formula; symmetry; case; theory; calculated bandgap energy [eV]; measured
La2NSF; #12; -; DFT-HSE06; 3.1; -
CrAl4; #87; no spin; DFT (LDA); 0.0; -
AuNiSn; P-62m; -; DFT-HSE06; 0.0; -
LiPtNiGa; #216; -; DFT-PBEsol; 0.0; -
InGa3Sb3As; #160; -3% uniaxial strain along [11-20]; DFT-HSE06; 0.5; -
LaBiCu2O4; #164; on the lattice of LaYCu2O4; DFT-HSE06; 2.2; -
TiSn2PtSe8; #8; -; DFT-HSE06; 0.0; -
AgHgInTe3; #9; -; B1WC; 0.5; -
TiMn2; #227; spins tetrahedral; DFT-PBEsol; 0.0; -
orthorhombic-I zirconium dioxide; #61; -0.8% biaxial strain in the (001) plane; r2SCANh; 5.2; ZrO2 (phase not stated): band gap 5.8 eV (gate oxide)
SiH3F; P21/c; -; SCAN; 6.7; -
Zr2IrCo3; #166; -; LAK; 0.0; -